First-principles data

Calculations on the reaction Si-O + H2O → Si-OH + H-O of one molecule with one Si-O bond in bond-switching model of amorphous SiO$_{2}$ at normal density (for one representative 1.62 Å Si–O bond, attacked Si coordinated by 4 O, leaving O by 2 Si, Si–O–Si angle 157°) with r2SCAN+rVV10 (remark: this method missed its lab check on reaction energies; the glass is a bond-switching model) yield a net reaction energy E$_{rxn}$ (reference: molecule in vacuum and empty glass matrix, negative values favorable) of 0.49 eV. Calculations on CCH$_{2}$CH$_{2}$CH(O)CHC* → CCH$_{2}$CHCH(O)CHC* + H* on Ru(0001) with optB88-vdW//rev-vdW-DF2 (remark: not checked against measurements) yield a reaction energy with each species adsorbed separately of 0.47 eV. Calculations on the reaction Ti(N(CH3)2)2* → Ti(CH3NCH2)(N(CH3)2)* + H* on Si-terminated C49-TiSi2(021) (axes a < c < b) with rev-vdW-DF2 (remark: this method puts whole depositions too far uphill) yield a reaction energy with each species adsorbed separately of -0.03 eV. With ωB97M-V//r2SCAN+rVV10, we obtain for the reaction [C4H10O3P]H* + MoO2Cl2 → [C4H10O3P]MoO2Cl* + HCl at a full inhibitor layer of butylphosphonic acid (bound by BuPO3H2 + OH* → PC4H10O3* + H2O; 4.5 per nm²) on hydroxylated m-ZrO$_{2}$($\bar{1}$11) with 4.5 bridging OH/nm² (cell footprint 1.33 nm²) (remark: not checked against measurements; a chelated product may be lower; the reference layer relaxed to a lower form) a ΔE$_{r}$ for forming the adsorbed products from the non-interacting reactants of -0.39 eV. With optB88-vdW//r2SCAN+rVV10, we obtain for the reaction Ru(tmm)(CO)3 → Ru(tmm)(CO)2* + CO* (Ru(tmm)(CO)3 = tricarbonyl(trimethylenemethane)ruthenium) at a full inhibitor layer of 3-hexyne (bound by hexyne → C6H9* + ½ H2; 3.3 per nm²) on clean Mo(110) surface (cell footprint 1.54 nm²) (remark: not checked against measurements) a ΔE$_{r}$ for forming the adsorbed products from the non-interacting reactants of -0.39 eV. With RPBE//rev-vdW-DF2, we obtain for the reaction SiH* → H* + Si* on Si-terminated hexagonal MoSi2(10-11) (remark: not checked against measurements) a reaction energy with each species adsorbed separately of -0.13 eV. With optB88-vdW//rev-vdW-DF2, we obtain for the surface reaction CH$_{4}$(a) → CH$_{3}$(a) + H(a) on Ir(111) at a pre-existing CH$_{3}$ coverage of 7.8 nm⁻² (1.03 nm² of surface per periodic cell) (remark: not checked against measurements) a reaction energy with each species adsorbed separately of 1.28 eV. With r2SCAN+rVV10, we obtain for the reaction C (second layer) + Si (top layer) → C (top layer) + Si (second layer) (direct exchange between the top two layers; the two bonded atoms swap places directly, with no adatom or vacancy to help) on Cl-covered Si(001)-2×1, strained by +3.0% in its plane (2.51 nm² cell) (remark: not checked against measurements) an energy of the products relative to the reactants of 1.18 eV. With r2SCAN+rVV10, we obtain for the reaction O-H* + O-HfCl3* → (O)2HfCl2* + HCl (later ligand exchange; following O-H* + HfCl4 → O-HfCl3* + HCl; the grafted Hf is bonded to one O and two OH of the surface) on La$_{2}$O$_{3}$ (0001) (hexagonal, hydroxylated, 10.0 OH/nm²) (cell cross-section 1.20 nm² parallel to the surface) (remark: not checked against measurements) a reaction energy with products at infinite separation of 2.18 eV, an E$_{rxn}$ to the isolated products, best site sampled of 1.80 eV, an energy of reaction to the adsorbed products (desorption not included) of 1.69 eV and a desorption energy of the gaseous product of 0.48 eV. Calculations on SiHCl(ads) → SiH(ads) + Cl(ads) on Si-terminated NiSi$_{2}$(111) with optB88-vdW//rev-vdW-DF2 (remark: not checked against measurements) yield a reaction energy with each species adsorbed separately of -0.24 eV. With RPBE//rev-vdW-DF2, we obtain for Mo(NH$_{2}$)Cl$_{3}$_ads → MoCl$_{3}$_ads + NH$_{2}$_ads on Mo$_{2}$N(001) (β phase, Mo/N surface termination) (remark: this method puts whole depositions too far uphill) a reaction energy with each species adsorbed separately of 0.69 eV. With rev-vdW-DF2, we obtain for the reaction CH3C* → CH3* + C* on Rh(111) (remark: not checked against measurements) a reaction energy with each species adsorbed separately of 0.89 eV.